When the reaction Ru(tmm)(CO)3 → Ru(tmm)(CO)2* + CO (Ru(tmm)(CO)3 = tricarbonyl(trimethylenemethane)ruthenium) at a full inhibitor layer of trimethoxy(propyl)silane (bound by Si(nPr)(OMe)3 + H* → SiC5H13O2* + CH4O; 2.8 per nm²), less one molecule per cell, on non-crystalline SiO2 with 4.1 surface OH groups per square nanometer (surface cell area 1.45 nm², p = 10 Pa) is calculated with transition-state theory on r²SCAN+rVV10 (remark: not checked against measurements; an unconfirmed saddle; one patch of a glass that a learned potential made; the separated products may be too high; the slab has a lower form; with estimated vibrations), the log10 of the site-normalised net rate (s⁻¹) at 150 °C, parallel reactions not considered is -14.3, the log10 of the site-normalised net rate (s⁻¹) at 250 °C, parallel reactions not considered is -11.9 and the log10 of the site-normalised net rate (s⁻¹) at 350 °C, parallel reactions not considered is -10.3.